YAuGe(11-20) slab (space group #186), 8.8 Å film | PBEsol | electron work function 3.92 eV
delta-WN (space group P-6m2), (11-20) surface, 8.5 Å film | PBE | electron work function 4.21 eV [experimental value: WN (phase not stated): work function = 5 eV (capacitor top electrode material)]
TaAl (space group P-6m2), (11-20) surface, 4.4 Å film | PBE | electron work function 3.86 eV
TaNbN2(11-20) slab (space group #187), 5.9 Å film | LDA | electron work function 4.04 eV